According to r2SCAN+rVV10, the reaction MoO2Cl2 → MoO2Cl* + Cl* at a full inhibitor layer of acetylacetone (enol) (bound by Hacac → C5H7O2* + ½ H2; 3.3 per nm²), less one molecule per cell, on bare Mo(110) (1.54 nm² cell) (remark: not checked against measurements) has a reaction energy from the separated reactants to the adsorbed products of -2.83 eV.

At the r2SCAN+rVV10//rev-vdW-DF2 level, the Al(CH2CHCH2)Cl2* fragmentation step giving AlCl2* + CH2CHCH2* on a CoAl(110) slab with an Al/Co mixed termination (remark: this method puts whole depositions too far uphill; the slab's lower magnetic state isn't used) shows an energy of reaction with all species adsorbed separately of -0.21 eV.

According to optB88-vdW//rev-vdW-DF2, the reaction SiI3N(CH3)2* → SiI2N(CH3)2* + I* on Si-terminated NbSi2(10-12) (remark: not checked against measurements) has an energy of reaction with all species adsorbed separately of -1.64 eV.

At the rev-vdW-DF2 level, SiClI2* → SiClI* + I* on C49 TiSi2(021) (Si-terminated, a < c < b setting) (remark: not checked against measurements; the surface itself rearranges; an adsorbate has partly split) shows an energy of reaction with all species adsorbed separately of -0.56 eV.

According to rev-vdW-DF2, the reaction MoOBr3* → MoOBr2* + Br* on Mo/N-terminated β-Mo2N(001) (remark: this method puts whole depositions too far uphill) has an energy of reaction with all species adsorbed separately of 0.12 eV.

According to r2SCAN+rVV10//rev-vdW-DF2, the elementary step CH3N* + * → CH3* + N* on Mo5Si3(110) with Si termination (remark: not checked against measurements) has an energy of reaction with all species adsorbed separately of 0.11 eV.

According to rev-vdW-DF2//r2SCAN+rVV10, the reaction O-[C6H11]* + Hf(NMe2)4 → O-Hf(NMe2)3* + [C6H11]NMe2 (Hf(NMe2)4 = tetrakis(dimethylamido)hafnium) at a full inhibitor layer of 3-hexyne (bound by hexyne + H* → C6H11*; 2.5 per nm²) on amorphous HfO2 with 6.7 OH per nm² (1.19 nm² cell) (remark: not checked against measurements; one patch of a glass that a learned potential made; the separated products may be too high) has an overall reaction energy, separated reactants to separated products of -0.51 eV.

At the optB88-vdW//r2SCAN+rVV10 level, the reaction Ta(NMe2)5 → Ta(NMe2)4* + NMe2* (Ta(NMe2)5 = pentakis(dimethylamido)tantalum) at a full inhibitor layer of (dimethylamino)trimethylsilane (bound by SiMe3(NMe2) → SiC5H14N* + ½ H2; 1.9 per nm²), less one molecule per cell, on clean (0001) surface of ruthenium (1.57 nm² surface unit cell) (remark: not checked against measurements) shows a reaction energy from the separated reactants to the adsorbed products of -0.80 eV.

At the r2SCAN+rVV10 level, the reaction C2H5* → H* + C2H4(g) (β-hydride elimination; the group's β H atom goes to the Si atom that bore the alkyl) at two neighbouring top atoms (Si-C2H5 and Si-H) on otherwise H-passivated 4H-SiC(0001) (surface cell area 0.98 nm²) (remark: not checked against measurements) shows a reaction energy with products at infinite separation of 1.45 eV, an energy change of reaction up to the adsorbed products of 1.31 eV and a desorption energy E_des (gaseous product) of 0.13 eV.

At the ωB97M-V//r2SCAN+rVV10 level, the reaction Zn (adatom) + In (top layer) → Zn (top layer) + In (adatom) (an adatom's exchange into the top layer) on clean InP(110) surface (surface cell area 1.47 nm²) (remark: not checked against measurements) shows a reaction energy (ΔE_rxn) of -0.31 eV.

According to RPBE//rev-vdW-DF2, breakdown of CH3CH(C)NCHCNCCH already adsorbed on nickel (111) into CH3CH(C)NCHCNC* and CH* (remark: not checked against measurements) has an energy of reaction with all species adsorbed separately of -0.11 eV.

According to r2SCAN+rVV10, the etch step (*Ge)GeF3 + HF(g) + H2O(g) → *GeH + GeF4(g) + H2O(g) (HF breaking the last Ge-Ge back bond, with H2O as the proton's relay; once the site has reacted with 2 HF) on H-terminated Ge(100)-(2×1) (one H per dimer atom) (1.28 nm² supercell) (remark: not checked against measurements; may include the relief of strain in an etched pit) has an overall reaction energy (isolated reactants to isolated products) of 0.47 eV, a final-state energy relative to the separated reactants (products still adsorbed) of -0.03 eV and a total desorption energy of the two gaseous products of 0.50 eV.

At the RPBE//rev-vdW-DF2 level, the surface reaction NH* + O* → OH* + N* on the Co/Si-terminated CoSi(100) surface (remark: not checked against measurements) shows an energy of reaction with all species adsorbed separately of 0.31 eV.

At the r2SCAN+rVV10 level, the reaction MoO2Cl* + H2 → MoHO2* + HCl on amorphous MoO3 with 4.1 OH per nm² (a model of molybdenum's native oxide), carrying the product of O-H* + MoO2Cl2 → O-MoO2Cl* + HCl (1.46 nm² surface unit cell) (remark: not checked against measurements; one patch of a glass that a learned potential made; the precursor's own reaction is doubtful) shows a reaction energy from the separated reactants to the adsorbed products of 0.92 eV, an overall reaction energy, separated reactants to separated products of 1.28 eV, an energy of the separated products relative to the separated reactants, with surface annealing of 1.09 eV and a desorption energy E_des of the gas-phase product of 0.36 eV.

At the rev-vdW-DF2 level, Al(C2H5)3I* dissociation into Al(C2H5)2I* and C2H5* on the Al-terminated θ-CuAl2(001) surface (remark: this method puts whole depositions too far uphill) shows an energy of reaction with all species adsorbed separately of -0.49 eV.

At the rev-vdW-DF2//r2SCAN+rVV10 level, the reaction HfCl4 → HfCl3* + Cl* at a full inhibitor layer of thiophene (bound by thiophene → C4H4S*; 2.7 per nm²) on clean (110) surface of tungsten (1.48 nm² surface unit cell) (remark: not checked against measurements) shows a reaction energy from the separated reactants to the adsorbed products of -0.48 eV.